Simulation summary

1. β-phase Si3N4 (0001) surface functionalized with NH2 at 6.0 groups/nm² and NH at 6.0 groups/nm², etch step (*N)2(*NH)Ge(NH2) + HF(g) + H2O(g) → (*N)2(*NH)GeF + H2O(g) + NH3(g) (HF replacing NH2, with H2O as the proton's relay; Ge in place of the reacting Si atom), periodic slab with a lateral area of 1.50 nm²: HSE06-D3(BJ)//r2SCAN+rVV10 computed gap of the thin slab with its surface states (before the step) 4.15 eV, highest occupied level of the slab (before the step, relative to vacuum) -4.89 eV, lowest unoccupied level of the slab (before the step, relative to vacuum) -0.75 eV, computed gap of the thin slab with its surface states (after the step, with any gaseous product gone) 4.39 eV, highest occupied level of the slab (after the step, with any gaseous product gone, relative to vacuum) -5.09 eV, lowest unoccupied level of the slab (after the step, with any gaseous product gone, relative to vacuum) -0.70 eV
2. (2×1)-reconstructed Si(100) surface with each dimer atom capped by a single F, etch step (*Si)2(*SiF)CF → the surface without it + CF2(g) (CF2 leaving, with its neighbour's F; C in place of the reacting Si atom), periodic slab with a lateral area of 1.18 nm²: r2SCAN+rVV10 (remark: for the first to leave a perfect terrace; its k-points omit Γ, so the gap may be too wide) computed gap of the thin slab with its surface states (after the step, with any gaseous product gone) 0.75 eV